When the aqueous cleavage of the Si-O bond of SiF3-OSi(OH)3 (a cluster model of SiO2) by NH2OH (by its O) (3 further explicit waters, etchant at 1 mol/L, associative path) is calculated with LC-ωPBE-D3(BJ)/SMD//B3LYP-D4 (remark: this method missed its lab check), the G(reactant complex) − G(separated reactants) at 25 °C is 12.9 kJ/mol, the relative Gibbs energy of TS1 (Si-O bond forming and H transfer, 25 °C, separated reactants taken as zero) is 21.0 kJ/mol, the free energy of intermediate 1 (adduct) at 25 °C with respect to the separated reactants is -24.5 kJ/mol, the Gibbs free energy of TS2 (Si–O bond formation) relative to the separated reactants at 25 °C is 1.0 kJ/mol, the G_rel of intermediate 2 (adduct, 25 °C, reference: reactants at infinite separation) is -20.3 kJ/mol and the relative Gibbs energy of transition state 3 (Si-O cleavage and 2 H transfers, separated reactants = 0, 25 °C) is 17.7 kJ/mol. We ran PBE0-D3(BJ)/SMD//B3LYP-D4 on the aqueous cleavage of the B-O bond of [B(OH)F2-OSiH3]⁻ (a cluster model of borosilicate glass) by acid hydrolysis with H3O⁺ (3 further explicit waters, etchant at 1 mol/L, dissociative path) (remark: this method missed its lab check) and found that its G(reactant complex) − G(separated reactants) at 25 °C is -0.6 kJ/mol, its Gibbs energy of the first transition state relative to the separated reactants (B-O breaks, 25 °C) is 52.5 kJ/mol, its ΔG(intermediate) vs. separated reactants (bond broken, site left vacant, 25 °C) is 45.9 kJ/mol and its ΔG of the product complex vs. separated reactants (25 °C) is 8.0 kJ/mol. We ran ωB97M-V/C-PCM//B3LYP-D4 on the aqueous cleavage of the Si-O bond of Si(CH2SiH3)(OH)2-OSiH3 (a cluster model of a low-k film or a silane's monolayer) by H3PO4 (3 additional explicit water molecules, 1 M etchant, associative mechanism) (remark: this method missed its lab check) and found that its G(reactant complex) − G(separated reactants) at 25 °C is 13.1 kJ/mol, its free energy of the Si–O bond-forming transition state TS1 relative to the isolated reactants at 25 °C is 55.5 kJ/mol, its free energy of intermediate 1 (adduct) at 25 °C with respect to the separated reactants is 53.0 kJ/mol, its free energy of the hydrogen-transfer transition state TS2 with respect to the isolated reactants at 25 °C is 67.4 kJ/mol, its G_rel of intermediate 2 (adduct, 25 °C, reference: reactants at infinite separation) is 57.1 kJ/mol and its relative Gibbs energy of transition state 3 (Si-O cleavage and 2 H transfers, separated reactants = 0, 25 °C) is 88.9 kJ/mol. When HF attack on cyclic SiF2O(SiH2O) (a molecular model of strained SiO2) in aqueous solution with cleavage of the Si–O bond at SiF2-O (3 additional explicit water molecules, 1 M etchant, associative mechanism) is calculated with r²SCAN-D4/SMD//B3LYP-D4 (remark: this method missed its lab check), the G(reactant complex) − G(separated reactants) at 25 °C is 29.0 kJ/mol, the free energy of intermediate 1 (adduct) at 25 °C with respect to the separated reactants is -35.8 kJ/mol, the Gibbs free energy change from the free reactants to the second transition state (formation of the Si–F bond and 2 hydrogen transfers) at 25 °C is -0.7 kJ/mol, the G_rel of intermediate 2 (adduct, 25 °C, reference: reactants at infinite separation) is -51.2 kJ/mol, the Gibbs energy ΔG at 25 °C of the third intermediate (an adduct) referenced to infinitely separated reactants is -59.3 kJ/mol and the ΔG‡ for Si-O bond cleavage via TS3 measured from the separated reactants at 25 °C is -49.0 kJ/mol. We ran r²SCAN-D4/SMD//B3LYP-D4 on the silicon nitride wet-etch step in which water, aided by NH3, cleaves the Si-N bond of the model cluster Si(NH2)2(OH)-NHSiH3 in aqueous solution (3 additional explicit water molecules, 1 M etchant, associative mechanism) (remark: this method missed its lab check) and found that its G(reactant complex) − G(separated reactants) at 25 °C is 13.3 kJ/mol, its relative Gibbs energy of TS1 (Si-O bond forming and H transfer, 25 °C, separated reactants taken as zero) is 44.8 kJ/mol, its free energy of intermediate 1 (adduct) at 25 °C with respect to the separated reactants is 42.2 kJ/mol, its G_rel of intermediate 2 (adduct, 25 °C, reference: reactants at infinite separation) is -9.7 kJ/mol, its free energy of the H-transfer transition state TS3 relative to the isolated reactants at 25 °C is 22.5 kJ/mol and its Gibbs energy ΔG at 25 °C of the third intermediate (an adduct) referenced to infinitely separated reactants is 24.9 kJ/mol. We ran r²SCAN-D4/SMD//B3LYP-D4 on Ge-Ge scission by OH⁻(aq) (Ge model cluster: Ge(OH)3-GeH3) (3 additional explicit water molecules, 1 M etchant, associative mechanism) (remark: this method missed its lab check) and found that its G(reactant complex) − G(separated reactants) at 25 °C is 2.2 kJ/mol, its free energy of the Ge–O bond-forming transition state TS1 relative to the isolated reactants at 25 °C is 27.8 kJ/mol, its free energy of intermediate 1 (adduct) at 25 °C with respect to the separated reactants is 8.3 kJ/mol, its relative Gibbs energy of TS2 (Ge-Ge cleavage, 25 °C, separated reactants = 0) is 61.3 kJ/mol, its Gibbs free energy change at 25 °C from the separated reactants to the second intermediate, with the bond broken and a new group bonded to the central atom is 52.0 kJ/mol and its free energy of the H-transfer transition state TS3 relative to the isolated reactants at 25 °C is 60.7 kJ/mol. We ran ωB97M-V/SMD//B3LYP-D4 on the aqueous cleavage of the Si-O bond of SiH2(SiH3)-OH (a cluster model of silicon) by F⁻ (3 further explicit waters, etchant at 1 mol/L, associative path) (remark: this method missed its lab check) and found that its G(reactant complex) − G(separated reactants) at 25 °C is 19.9 kJ/mol, its Gibbs free energy change for forming the intermediate adduct from the separated reactants at 25 °C is 30.0 kJ/mol and its ΔG of the product complex vs. separated reactants (25 °C) is 31.3 kJ/mol. When the aqueous cleavage of the Si-N bond of Si(OH)3-NH2 (a cluster model of silicon nitride) by OH⁻ (3 further explicit waters, etchant at 1 mol/L, associative path) is calculated with PBE0-D3(BJ)/SMD//B3LYP-D4 (remark: this method missed its lab check), the G(reactant complex) − G(separated reactants) at 25 °C is -7.4 kJ/mol, the free energy of the Si–O bond-forming transition state TS1 relative to the isolated reactants at 25 °C is 45.2 kJ/mol, the free energy of intermediate 1 (adduct) at 25 °C with respect to the separated reactants is 21.8 kJ/mol, the free energy of the hydrogen-transfer transition state TS2 with respect to the isolated reactants at 25 °C is 30.7 kJ/mol, the G_rel of intermediate 2 (adduct, 25 °C, reference: reactants at infinite separation) is 6.0 kJ/mol and the free energy of the H-transfer transition state TS3 relative to the isolated reactants at 25 °C is 9.2 kJ/mol. We ran DLPNO-CCSD(T)/CBS//B3LYP-D4 plus ωB97M-V/SMD solvation on the aqueous cleavage of the Si-O bond of Si(OH)2(O⁻)-OSiH3 (a cluster model of SiO2 in an alkali) by OH⁻ (3 further explicit waters, etchant at 1 mol/L, associative path) (remark: this method missed its lab check; continuum solvation is poor at so high a charge) and found that its G(reactant complex) − G(separated reactants) at 25 °C is 3.1 kJ/mol, its free energy of the Si–O bond-forming transition state TS1 relative to the isolated reactants at 25 °C is 61.3 kJ/mol, its Gibbs free energy change for forming the intermediate adduct from the separated reactants at 25 °C is 44.4 kJ/mol, its Gibbs free energy of TS2 (Si–O bond cleavage) relative to the separated reactants at 25 °C is 43.8 kJ/mol and its ΔG of the product complex vs. separated reactants (25 °C) is -6.4 kJ/mol. We ran PBE0-D3(BJ)/SMD//B3LYP-D4 on the aqueous cleavage of the Si-N bond of Si(OH)3-NHSiH3 (a cluster model of silicon nitride) by acid hydrolysis with H3O⁺ (3 further explicit waters, etchant at 1 mol/L, associative path) (remark: this method missed its lab check) and found that its G(reactant complex) − G(separated reactants) at 25 °C is 20.3 kJ/mol, its free energy of the Si–O bond-forming transition state TS1 relative to the isolated reactants at 25 °C is 40.8 kJ/mol, its free energy of intermediate 1 (adduct) at 25 °C with respect to the separated reactants is 26.1 kJ/mol, its G_rel of intermediate 2 (adduct, 25 °C, reference: reactants at infinite separation) is 36.4 kJ/mol, its ΔG‡ for Si-N bond cleavage via TS3 measured from the separated reactants at 25 °C is 43.1 kJ/mol and its ΔG of the product complex vs. separated reactants (25 °C) is -29.4 kJ/mol. We ran ωB97M-V/SMD//B3LYP-D4 on Si–O scission (cluster: Si(CH3)3-OSiH3, model for: low-k OSG, etchant: aq. HF2⁻) (3 additional explicit water molecules, 1 M etchant, associative mechanism) (remark: this method missed its lab check) and found that its G(reactant complex) − G(separated reactants) at 25 °C is 29.0 kJ/mol, its free energy of the Si–F bond-forming transition state TS1 relative to the isolated reactants at 25 °C is 81.7 kJ/mol, its Gibbs free energy change for forming the intermediate adduct from the separated reactants at 25 °C is 76.4 kJ/mol and its ΔG of the product complex vs. separated reactants (25 °C) is 26.6 kJ/mol. We ran ωB97M-V/SMD//B3LYP-D4 on the aqueous cleavage of the Si-O bond of Si(OH)2-O in the ring Si(OH)2O(Si(OH)2O) (a cluster model of strained SiO2) by water (helped by H3PO4) (3 additional explicit water molecules, 1 M etchant, associative mechanism) (remark: this method missed its lab check) and found that its G(reactant complex) − G(separated reactants) at 25 °C is 25.3 kJ/mol, its free energy of the Si–O bond-forming transition state TS1 relative to the isolated reactants at 25 °C is 32.9 kJ/mol, its free energy of intermediate 1 (adduct) at 25 °C with respect to the separated reactants is 9.7 kJ/mol, its G_rel of intermediate 2 (adduct, 25 °C, reference: reactants at infinite separation) is 27.6 kJ/mol and its ΔG of the product complex vs. separated reactants (25 °C) is -72.5 kJ/mol. When the SiON wet-etch step in which HF and H3O⁺ jointly cleave the Si-N bond of the model cluster Si(OSiH3)(NH2)2-NHSiH3 in water (3 more waters included explicitly, 1 mol dm⁻³ etchant with its components already associated, proceeds associatively) is calculated with ωB97M-V/C-PCM//B3LYP-D4 (remark: this method missed its lab check), the G(reactant complex) − G(separated reactants) at 25 °C is -29.7 kJ/mol, the relative Gibbs energy of TS1 (Si-F bond forming and H transfer, 25 °C, separated reactants taken as zero) is -7.5 kJ/mol, the free energy of intermediate 1 (adduct) at 25 °C with respect to the separated reactants is -41.3 kJ/mol, the G_rel of intermediate 2 (adduct, 25 °C, reference: reactants at infinite separation) is -97.2 kJ/mol, the free-energy change at 25 °C on going from the isolated reactants to the third transition state (formation of the Si-O bond) is -78.2 kJ/mol and the Gibbs energy ΔG at 25 °C of the third intermediate (an adduct) referenced to infinitely separated reactants is -95.2 kJ/mol. We ran ωB97M-V/SMD//B3LYP-D4 on the aqueous cleavage of the Si-H bond of Si-H on the dimer of a nine-atom cage cut from Si(100) and capped with H (a cluster model of silicon) by OH⁻ (3 additional explicit water molecules, 1 M etchant, associative mechanism) (remark: this method missed its lab check) and found that its G(reactant complex) − G(separated reactants) at 25 °C is 29.1 kJ/mol, its free energy of the Si–O bond-forming transition state TS1 relative to the isolated reactants at 25 °C is 50.2 kJ/mol, its free energy of intermediate 1 (adduct) at 25 °C with respect to the separated reactants is 27.7 kJ/mol, its Gibbs free energy of TS2 (Si–H bond cleavage) relative to the separated reactants at 25 °C is 72.0 kJ/mol, its Gibbs free energy change at 25 °C from the separated reactants to the second intermediate, with the bond broken and a new group bonded to the central atom is 59.9 kJ/mol and its ΔG of the product complex vs. separated reactants (25 °C) is -59.4 kJ/mol. We ran ωB97M-V/SMD//B3LYP-D4 on the reaction of liquid water with SiH(GeH3)F-H (a cluster model of SiGe) that breaks the Si-H bond (3 additional explicit water molecules, pure water, associative mechanism) (remark: this method missed its lab check) and found that its G(reactant complex) − G(separated reactants) at 25 °C is 18.4 kJ/mol, its ΔG‡(TS1) relative to separated reactants (Si–O formation + 2 H transfers, 25 °C) is 66.5 kJ/mol, its Gibbs free energy change for forming the intermediate adduct from the separated reactants at 25 °C is 65.2 kJ/mol, its G_rel of the second TS (Si–H bond rupture with H transfer, 25 °C, zero at the isolated reactants) is 76.1 kJ/mol and its ΔG of the product complex vs. separated reactants (25 °C) is -63.5 kJ/mol. We ran ωB97M-V/SMD//B3LYP-D4 on the aqueous cleavage of the Ti-N bond of Ti(NH2)3-NHTi(NH2)3 (a cluster model of a nitrogen-rich nitride of Ti) by HF2⁻ (explicit solvation by 3 further H2O, 1 mol dm⁻³ etchant, mechanism in which the metal first coordinates the new ligand) (remark: this method missed its lab check; includes the metal's uptake of water; the metal may hold too few waters; forms with a further bridge, which can be much lower, were left out) and found that its G(reactant complex) − G(separated reactants) at 25 °C is -343.5 kJ/mol, its free energy of the Ti–F bond-forming transition state TS1 relative to the isolated reactants at 25 °C is -324.2 kJ/mol, its free energy at 25 °C of the intermediate with the bond unbroken and a new non-aqua ligand on the metal centre, relative to the isolated reactants is -367.0 kJ/mol, its Gibbs free energy of TS2 (Ti–N bond cleavage) relative to the separated reactants at 25 °C is -333.9 kJ/mol and its ΔG of the product complex vs. separated reactants (25 °C) is -398.3 kJ/mol. When the cleavage of the Ge–Si bond by aqueous HF2⁻ in the Ge(SiH3)(OH)2-SiH3 cluster model of SiGe (no further explicit waters, etchant at 1 mol/L, associative path) is calculated with DLPNO-CCSD(T)/CBS//B3LYP-D4 plus ωB97M-V/SMD solvation (remark: this method missed its lab check; with so few waters the separated reactants lie too high, so the etchant seems too reactive), the G(reactant complex) − G(separated reactants) at 25 °C is 4.5 kJ/mol, the free energy of the Ge–F bond-forming transition state TS1 relative to the isolated reactants at 25 °C is 53.4 kJ/mol, the free energy of intermediate 1 (adduct) at 25 °C with respect to the separated reactants is 33.6 kJ/mol, the Gibbs free energy of TS2 (Ge–Si bond cleavage) relative to the separated reactants at 25 °C is 122.6 kJ/mol, the Gibbs free energy change at 25 °C from the separated reactants to the second intermediate, with the bond broken and a new group bonded to the central atom is 113.8 kJ/mol and the ΔG(TS3, 2 H transfers) vs. separated reactants at 25 °C is 114.6 kJ/mol. When the aqueous oxidation of the Si-Si bond of Si(OSiH3)(SiH3)(OH)-SiH3 (a cluster model of silicon with oxygen) by peracetic acid (1 M etchant, +3 explicit H2O, multi-step oxidation) is calculated with r²SCAN-D4/SMD//B3LYP-D4 (remark: this method missed its lab check), the G(reactant complex) − G(separated reactants) at 25 °C is 17.7 kJ/mol, the ΔG‡(TS1) relative to separated reactants (Si–O formation + 3 H transfers, 25 °C) is 53.8 kJ/mol, the Gibbs free energy change for forming the intermediate adduct from the separated reactants at 25 °C is 46.5 kJ/mol, the ΔG(isolated reactants → TS2) at 25 °C (Si-O formation, Si-Si and O-O cleavage and 2 H transfers in TS2) is 46.5 kJ/mol and the ΔG of the product complex vs. separated reactants (25 °C) is -518.8 kJ/mol. We ran ωB97M-V/C-PCM//B3LYP-D4 on the aqueous cleavage of the Si-C bond of Si(OH)3-CH3 (a cluster model of a low-k organosilicate) by F⁻ with NH4⁺ (3 further explicit waters, etchant at 1 mol/L, its parts already together, associative path) (remark: this method missed its lab check) and found that its G(reactant complex) − G(separated reactants) at 25 °C is 7.9 kJ/mol, its free energy of the Si–F bond-forming transition state TS1 relative to the isolated reactants at 25 °C is 50.7 kJ/mol, its Gibbs free energy change for forming the intermediate adduct from the separated reactants at 25 °C is 38.2 kJ/mol, its Gibbs free energy of TS2 (Si–C bond cleavage with H transfer) relative to the separated reactants at 25 °C is 162.1 kJ/mol and its ΔG of the product complex vs. separated reactants (25 °C) is -69.3 kJ/mol. When the aqueous cleavage of the Si-O bond of Si(OH)2-O in the ring Si(OH)2O(Si(OH)2O)3 (a cluster model of SiO2) by water (3 further explicit waters, in pure water, associative path) is calculated with LC-ωPBE-D3(BJ)/SMD//B3LYP-D4 (remark: this method missed its lab check), the G(reactant complex) − G(separated reactants) at 25 °C is -9.6 kJ/mol, the free energy of the Si–O bond-forming transition state TS1 relative to the isolated reactants at 25 °C is 44.3 kJ/mol, the free energy of intermediate 1 (adduct) at 25 °C with respect to the separated reactants is 36.6 kJ/mol, the G_rel of intermediate 2 (adduct, 25 °C, reference: reactants at infinite separation) is 69.1 kJ/mol, the free energy of the H-transfer transition state TS3 relative to the isolated reactants at 25 °C is 71.2 kJ/mol and the Gibbs energy ΔG at 25 °C of the third intermediate (an adduct) referenced to infinitely separated reactants is 63.0 kJ/mol. When In–P oxidation by HO2⁻(aq) in InP modeled as the In(OH)2(H2O)-PH2 cluster (1 M etchant, +3 explicit H2O, multi-step oxidation) is calculated with ωB97M-V/SMD//B3LYP-D4 (remark: this method missed its lab check; includes the metal's uptake of water; the metal may hold too few waters), the G(reactant complex) − G(separated reactants) at 25 °C is -36.2 kJ/mol, the Gibbs energy of the first intermediate relative to the separated reactants (with the bond whole and no new group other than water on the metal after the oxidant has split, 25 °C) is -348.9 kJ/mol, the Gibbs free energy of TS2 (In–O bond formation) relative to the separated reactants at 25 °C is -335.0 kJ/mol, the Gibbs energy of the second intermediate relative to the separated reactants (with the bond whole and a new group other than water on the metal after the oxidant has split, 25 °C) is -336.4 kJ/mol, the ΔG(TS3, 2 H transfers) vs. separated reactants at 25 °C is -307.8 kJ/mol and the Gibbs energy of the third intermediate relative to the separated reactants (with the bond whole and a new group other than water on the metal after the oxidant has split, 25 °C) is -320.0 kJ/mol. We ran LC-ωPBE-D3(BJ)/SMD//B3LYP-D4 on Si–O bond cleavage in Si(OH)3-OSi(OSiH3)3 (a cluster model of SiO2) by F⁻ in aqueous solution (3 additional explicit water molecules, 1 M etchant, associative mechanism) (remark: this method missed its lab check) and found that its G(reactant complex) − G(separated reactants) at 25 °C is 15.5 kJ/mol, its free energy of the Si–F bond-forming transition state TS1 relative to the isolated reactants at 25 °C is 35.8 kJ/mol, its Gibbs free energy change for forming the intermediate adduct from the separated reactants at 25 °C is 23.1 kJ/mol, its Gibbs free energy of TS2 (Si–O bond cleavage) relative to the separated reactants at 25 °C is 54.9 kJ/mol and its ΔG of the product complex vs. separated reactants (25 °C) is 44.4 kJ/mol. When the aqueous cleavage of the Si-N bond of Si(NH2)3-NHSiH3 (a cluster model of silicon nitride) by H2O2 (keeping its O-O bond) (3 additional explicit water molecules, 1 M etchant, associative mechanism) is calculated with ωB97M-V/SMD//B3LYP-D4 (remark: this method missed its lab check), the G(reactant complex) − G(separated reactants) at 25 °C is 17.6 kJ/mol, the free energy of the Si–O bond-forming transition state TS1 relative to the isolated reactants at 25 °C is 54.5 kJ/mol, the free energy of intermediate 1 (adduct) at 25 °C with respect to the separated reactants is -4.6 kJ/mol, the free energy of the hydrogen-transfer transition state TS2 with respect to the isolated reactants at 25 °C is 44.1 kJ/mol, the G_rel of intermediate 2 (adduct, 25 °C, reference: reactants at infinite separation) is 31.9 kJ/mol and the ΔG‡ for Si-N bond cleavage via TS3 measured from the separated reactants at 25 °C is 40.0 kJ/mol. When the aqueous cleavage of the Si-O bond of Si(OH)2(O⁻)-OSiH3 (a cluster model of SiO2 in an alkali) by H3PO4 (3 additional explicit water molecules, 1 M etchant, associative mechanism) is calculated with PBE0-D3(BJ)/SMD//B3LYP-D4 (remark: this method missed its lab check), the G(reactant complex) − G(separated reactants) at 25 °C is -69.8 kJ/mol, the free energy of the Si–O bond-forming transition state TS1 relative to the isolated reactants at 25 °C is -27.4 kJ/mol, the Gibbs free energy change for forming the intermediate adduct from the separated reactants at 25 °C is -26.3 kJ/mol, the free energy of the second transition state (Si–O bond breaking and hydrogen transfer) with respect to the isolated reactants at 25 °C is -1.5 kJ/mol and the ΔG of the product complex vs. separated reactants (25 °C) is -55.4 kJ/mol.